Computed values

| Compound | Symmetry | System | Functional | Remark | Result |
|---|---|---|---|---|---|
| monoclinic hafnium oxide | P2$_1$/c | (Si$_{Hf}$ + V$_{O}$) complex, O site type: 3 × Hf at mean 2.08 Å, spin polarization 0 μB at q = -2 and 1 μB at q = -3, metastable minimum used for q = -2 | HSE06 + one-dimensional multiphonon theory | it has rearranged away from the named sites; one charge is never the lowest (negative U); such values missed their lab check badly, and real capture can be far faster | direct nonradiative multiphonon electron capture cross section at T = 300 K, initial charge state -2 9.4e-21 cm²; direct nonradiative multiphonon electron capture cross section at T = 150 K, initial charge state -2 1.6e-23 cm²; direct nonradiative multiphonon electron capture cross section at T = 450 K, initial charge state -2 1.6e-19 cm²; nonradiative electron capture coefficient at 300 K, direct multiphonon emission, for a center initially in charge state -2 8.8e-14 cm³/s; E$_σ$ for electron capture near 300 K, initial charge state q = -2 0.20 eV |
| gaseous TePhCl | - | name: chloro(phenyl)tellurium | ωB97X-D3(BJ) | - | distance between the central Te atom and a coordinating C atom 2.086 angstrom; d(Te–Cl) 2.335 angstrom; bond angle ∠(C–Te–Cl) 96 degrees |
| non-crystalline GeO$_2$ | - | one H2 molecule, site of lowest insertion energy in one supercell, nearest atom of the unperturbed glass 2.89 Å from its center, tightest contact H–O 2.75 Å | rev-vdW-DF2 on r2SCAN+rVV10 geometries | not checked against measurements; a learned potential made the glass | solution energy (relative to the free gas, negative if bound) -0.13 eV |
| a-In-Zn-O (cation ratio In:Zn = 2:1) | - | O atom (bonded to 3 In and 1 Zn at 1.96 to 2.37 Å), non-defective cell, melt-quench realization 6 | r2SCAN with semicore states | such values missed their lab check; a learned potential made the glass | NQCC C_Q for ¹⁷O 4.03 MHz |
| a-In-Ga-O (cation ratio In:Ga = 1:1) | - | O atom (bonded to 3 Ga; 3.23 Å from the defect) at an O vacancy with one H 3.0 Å away (charge +1; as H on metal; the missing O was bonded to 2 In and 2 Ga; the metals nearest to the vacant site are In at 2.2 Å, Ga at 2.4 Å, Ga at 2.4 Å, In at 2.8 Å and Ga at 3.4 Å) | LAK on r2SCAN geometries | such values missed their lab check; a learned potential made the glass | NQCC C_Q for ¹⁷O 4.86 MHz |
| CuAu-ordered Ga$_{0.5}$Al$_{0.5}$As | P$\bar{4}$m2 | Nb$_{Ga}$, ordered phase of the alloy | HSE06 hybrid DFT | - | nearest-neighbour Nb–As distance, charge state +1 2.50 angstrom; displacement of Nb from the lattice site in charge state +1 0.03 angstrom; nearest-neighbour Nb–As distance, charge state 0 2.53 angstrom; displacement of Nb from the lattice site in charge state 0 0.02 angstrom |
| product complex of the gas-phase silylation Pt(CH3)2(cod) + Si2Cl6 → Pt(SiCl3)(CH3)(cod) + SiCl3CH3 | - | singlet; cod: 1,5-cyclooctadiene | ωB97M-V//ωB97X-D3(BJ) | not checked against measurements | enthalpy at 298 K with respect to the infinitely separated reactants -192.3 kJ mol⁻¹ |
| ferroelectric lithium tantalate | - | Au$_{i}$ | HSE06 hybrid DFT | a lower state may be missing; spin-orbit coupling matters here, and is left out; a less sure level; may be too deep; less sure for a partly filled d or f shell; the host's gap is unsure; the guest may have taken a host atom's site; this method missed its lab check | charge-state transition level (1+/0) referenced to the VBM 5.09 eV; charge-state transition level (1+/0) under the CBM 0.34 eV |